Density: calculated and measured

LiHo3GeS7 (P63)
- experiment: 5.556 g/cm³ (hexagonal, X-ray density)
- calculated, DFT (r2SCAN): 5.51 g/cm³

SnCl4·5H2O (C2/c)
- experiment: 2.2 g/cm³ (monoclinic)
- calculated, r2SCAN+rVV10: 2.38 g/cm³

Cu2ZnSnSe4 (I-42m)
- experiment: 5.67 g/cm³ (stannite, 298 K)
- experiment: 5.675 g/cm³ (stannite, 300 K, X-ray)
- calculated, DFT (r2SCAN): 5.631 g/cm³
- calculated, r2SCAN+rVV10: 5.72 g/cm³
- calculated, DFT-PBEsol: 5.73 g/cm³
- calculated, DFT-PBE: 5.437 g/cm³
- calculated, hybrid DFT (HSE06): 5.55 g/cm³

monoclinic CoGe
- experiment: 8.24 g/cm³ (Ni3Sn4 type, pycnometric)
- calculated, DFT-PBE: 8.159 g/cm³
- calculated, DFT-PBEsol: 8.515 g/cm³
- calculated, DFT (r2SCAN): 8.425 g/cm³
- calculated, DFT (LDA): 8.753 g/cm³

stranskiite (CuZn2(AsO4)2)
- experiment: 5.1 g/cm³ (stranskiite, single crystal, from X-ray cell)
- experiment: 5.23 g/cm³ (stranskiite, printed as specific gravity)
- calculated, DFT-PBE: 4.75 g/cm³
- calculated, r2SCAN+U: 5.03 g/cm³
- calculated, hybrid DFT (HSE06): 4.93 g/cm³
- calculated, DFT (r2SCAN): 5.03 g/cm³
- calculated, DFT-PBEsol: 4.979 g/cm³

TlPbCuAs2S5 (P-1)
- experiment: 5.71 g/cm³ (wallisite)
- calculated, r2SCANh: 5.39 g/cm³
- calculated, r2SCAN+rVV10: 5.68 g/cm³
- calculated, DFT (r2SCAN): 5.4 g/cm³
- calculated, hybrid DFT (HSE06): 5.2 g/cm³

Cs2SO4 (Pnma)
- experiment: 4.243 g/cm³ (298 K)
- calculated, DFT (r2SCAN): 4.23 g/cm³
- calculated, r2SCAN0: 4.28 g/cm³

SrBe13 (Fm-3c)
- experiment: 2.378 g/cm³ (X-ray density)
- calculated, DFT (r2SCAN): 2.41 g/cm³

beta-NaVO3
- experiment: 2.92 g/cm³ (β, metamunirite, calculated from unit cell, X-ray)
- experiment: 2.877 g/cm³ (β, metamunirite, synthetic, specific gravity)
- calculated, r2SCAN+U: 2.82 g/cm³
- calculated, r2SCAN+rVV10: 3.05 g/cm³
- calculated, DFT (r2SCAN): 2.96 g/cm³

beta-Tm2Si2O7
- experiment: 5.91 g/cm³ (type C (monoclinic), powder, X-ray density)
- experiment: 5.82 g/cm³ (type C (monoclinic), powder, 293 K, pycnometer)
- calculated, hybrid DFT (HSE06): 6.07 g/cm³
- calculated, DFT (r2SCAN): 6.08 g/cm³
- calculated, r2SCAN+rVV10: 6.12 g/cm³
- calculated, DFT-PBE: 5.91 g/cm³

CNGS (Ca3Ga3NbSi2O14)
- experiment: 4.15 g/cm³ (langasite type, single crystal, 298 K)
- calculated, hybrid DFT (HSE06): 4.1 g/cm³
- calculated, DFT (r2SCAN): 4.13 g/cm³
- calculated, r2SCAN+rVV10: 4.17 g/cm³

La2Be2O5 (C2/c)
- experiment: 6.061 g/cm³ (monoclinic, single crystal, X-ray density, X-ray diffraction)
- calculated, DFT (r2SCAN): 6.07 g/cm³
- calculated, DFT-PBEsol: 6.18 g/cm³
- calculated, hybrid DFT (HSE06): 6.11 g/cm³
- calculated, HSEsol: 6.25 g/cm³
- calculated, r2SCANh: 6.1 g/cm³